We ran rev-vdW-DF2 on CH₃CHCH₂* dissociation to CH₃CHCH* + H* on the RuAl(110) surface exposing both Al and Ru (remark: not checked against measurements) and found that its reaction energy with each species adsorbed separately is -0.22 eV.
We ran r²SCAN+rVV10//rev-vdW-DF2 on the reaction Hf(N(CH3)2)CpN* → Hf(N(CH3)2)(Cp)* + N* on Hf/N-terminated HfN(100) (remark: this method puts whole depositions too far uphill) and found that its reaction energy with each species adsorbed separately is 2.23 eV.